* suolunite (Ca2Si2O5(OH)2·H2O): DFT (r2SCAN) volumetric mass density 2.72 g/cm3, decomposition energy (negative if stable) -1 meV/atom, cohesive energy of the solid 5.29 eV atom⁻¹ [measured: density 2.683 g/cm³ (suolunite)]
* OsNbB3 in Cmcm, No. 63: DFT (r2SCAN) volumetric mass density 11.01 g/cm3, decomposition energy (negative if stable) 90 meV/atom, cohesive energy of the solid 7.09 eV atom⁻¹, DOS at the Fermi level 0.30 per eV per atom
* chalcopyrite CaGeN2: DFT (r2SCAN) volumetric mass density 4.41 g/cm3
* ZnAuCa in Pnma, No. 62: BEEF-vdW volumetric mass density 7.40 g/cm3, DOS at the Fermi level 0.53 per eV per atom
* MgZrPt in F-43m: DFT (PBEsol) volumetric mass density 8.19 g/cm3, DOS at the Fermi level 1.75 per eV per atom
* LiSbTe2 in R-3m, No. 166: r²SCAN+rVV10 volumetric mass density 5.68 g/cm3, decomposition energy (negative if stable) 21 meV/atom, cohesive energy of the solid 2.86 eV atom⁻¹
* Cs2TeI2Cl4 in C2/m, No. 12: r²SCAN+rVV10 volumetric mass density 4.07 g/cm3, decomposition energy (negative if stable) 47 meV/atom, cohesive energy of the solid 2.70 eV atom⁻¹
* Sn3La9C2 in P-3m1, No. 164: DFT (PBEsol) volumetric mass density 6.96 g/cm3, DOS at the Fermi level 0.80 per eV per atom
* CaMgSi in Pnma: DFT (PBEsol) volumetric mass density 2.29 g/cm3, DOS at the Fermi level 0.06 per eV per atom
* Th3InN in Pm-3m: DFT (r2SCAN) volumetric mass density 10.92 g/cm3, decomposition energy (negative if stable) 22 meV/atom, cohesive energy of the solid 5.84 eV atom⁻¹, DOS at the Fermi level 0.87 per eV per atom
* Pd4ThGe12 in Im-3, No. 204: DFT (r2SCAN) volumetric mass density 7.93 g/cm3, decomposition energy (negative if stable) 102 meV/atom, cohesive energy of the solid 4.30 eV atom⁻¹, DOS at the Fermi level 0.37 per eV per atom
* Zr5Te4 in I4/m: r²SCAN+rVV10 volumetric mass density 7.12 g/cm3, decomposition energy (negative if stable) -7 meV/atom, cohesive energy of the solid 5.42 eV atom⁻¹, DOS at the Fermi level 0.62 per eV per atom
* Sn2Tl2Te3 in R-3m, No. 166: optB86b-vdW volumetric mass density 7.25 g/cm3, decomposition energy (negative if stable) 29 meV/atom
* UB2O6 in C2: r²SCAN+rVV10 volumetric mass density 5.25 g/cm3, decomposition energy (negative if stable) -12 meV/atom, cohesive energy of the solid 6.85 eV atom⁻¹ [measured: UB2O6 (C2/c): density 5.1 g/cm³ (calculated from X-ray cell, X-ray diffraction)]
* ZnPt2Li in P4/mmm, No. 123: DFT (PBEsol) volumetric mass density 14.66 g/cm3, DOS at the Fermi level 0.28 per eV per atom
* MoNbNaO6 in R3, No. 146: DFT (r2SCAN) volumetric mass density 4.43 g/cm3, cohesive energy of the solid 5.78 eV atom⁻¹